Calculated properties

Compound  Case  Method  Remark  Nuclear quadrupole coupling constant C_Q of ⁶⁷Zn [MHz]  EFG tensor asymmetry
a-InGaZnO₄ model prepared by cooling at 270 K/ps  Zn atom (neighbours O at 1.91, 1.99 and 2.03 Å; H at 1.69 Å; nearest metal In at 3.05 Å; 1.69 Å from the defect) at an O vacancy holding two H (charge +2; as one H on metal and a hydroxyl; the missing O was bonded to 1 In, 1 Ga and 2 Zn; nearest metals Ga at 1.8 Å, Zn at 2.1 Å, In at 2.3 Å, Zn at 2.5 Å and Zn at 3.3 Å)  r²SCAN  such values missed their lab check; a learned potential made the glass  -20.3  0.60